Ba2Cs2STe2 (C2/m, monoclinic)
functional: DFT (PBEsol)
directionally averaged hole effective mass (harmonic mean): 0.521 m0

Sc2MgSe2S2 (C2, monoclinic)
functional: r2SCAN meta-GGA
directionally averaged hole effective mass (harmonic mean): 2.182 m0
Voigt–Reuss–Hill shear modulus: 10.02 GPa
Young's modulus (Voigt–Reuss–Hill average): 26.81 GPa
isotropic Poisson ratio (VRH): 0.338
aggregate compressional wave velocity VP: 3.778 km/s

C2H7N3O2 (P-1, triclinic)
functional: MS1
remark: doubtful
directionally averaged hole effective mass (harmonic mean): 3.676 m0

TiCu2BaS4 (I222, orthorhombic), under 4.5 GPa
functional: DFT (PBEsol)
remark: doubtful: the gap is so narrow that the bands may be inverted
directionally averaged hole effective mass (harmonic mean): 0.201 m0

Mg2ZnO3 (P21/m)
functional: DFT-LDA
directionally averaged hole effective mass (harmonic mean): 1.320 m0

C2H8FN4O4P (Cc, monoclinic)
functional: rVV10
remark: doubtful: the cell isn't fully relaxed
directionally averaged hole effective mass (harmonic mean): 8.985 m0

BaSi7P10 (P1)
functional: DFT (PBEsol)
directionally averaged hole effective mass (harmonic mean): 0.841 m0

C20H17ClN2O4 (P1, triclinic), under 8 GPa
functional: optB88-vdW
directionally averaged hole effective mass (harmonic mean): 2.208 m0

Pb2SSe, sheet, +0.8% biaxial strain in its plane
functional: DFT-LDA
remark: doubtful
directionally averaged hole effective mass (harmonic mean): 0.154 m0
ΔE vs. the undeformed cell: 1.378 meV atom⁻¹
mean in-plane stress (σxx + σyy)/2 (negative in compression): 0.641 N/m

huanzalaite (magnesium tungstate), biaxially strained by +1% in the (001) plane, cell otherwise fixed
functional: BLYP
remark: doubtful
directionally averaged hole effective mass (harmonic mean): 3.836 m0

Sn2ZrHfO8 (Pm, monoclinic)
functional: MS2
remark: doubtful
directionally averaged hole effective mass (harmonic mean): 4.763 m0

Zn2TlNaP2 (P-3m1, trigonal)
functional: DFT (PBEsol)
directionally averaged hole effective mass (harmonic mean): 0.193 m0
Voigt–Reuss–Hill shear modulus: 27.97 GPa
Young's modulus (Voigt–Reuss–Hill average): 69.95 GPa
elastic stiffness coefficient c11: 136.4 GPa
elastic stiffness coefficient c12: 47.19 GPa